Calculated properties

Task: estimate the OFR2 result for In₇Te₁₀ [R32].
Answer: calculated widest gap in the density of states around E_F 1.119 eV and calculated E_gap (HOMO-LUMO) 1.119 eV